First-principles data

According to rev-vdW-DF2 on r²SCAN+rVV10 geometries, one Nb atom on a free-standing graphene membrane with a H-terminated nanopore made by removing one six-membered ring, with 6 rim atoms bearing one H each (remark: not checked against measurements; the highest hop lies on one face, not in the crossing; assumes that the spin changes freely) has a barrier to pass through the sheet from where it lands of 0.97 eV.

According to RPBE on r²SCAN+rVV10 geometries, single Nb atom on free-standing monolayer 1H-MoS2 with one S of the top layer substituted by O (remark: not checked against measurements; a trap on the path costs more to leave; from below, a trap on the path costs more to leave; assumes that the spin changes freely) has a barrier to pass through the sheet from where it lands (from above) of 2.45 eV and a barrier to pass through the sheet from where it lands (from below) of 1.99 eV.